* gas-phase reaction Ir(C5Me5)(C2H4)2 → Ir(C2H4)2 + C5Me5: a collision-limit estimate on PBE0-D3(BJ) (remark: not checked against measurements) log₁₀ of the upper-bound high-pressure-limit rate coefficient in s⁻¹ at 200 °C -18.4, log₁₀ of the upper-bound high-pressure-limit rate coefficient in s⁻¹ at 300 °C -11.6, log₁₀ of the upper-bound high-pressure-limit rate coefficient in s⁻¹ at 400 °C -6.9